Computed values

With SevenNet-l3i5 (machine-learned potential), we obtain for Cd2HfTiO6 (space group R3) a V/N of 12 Å³ per atom.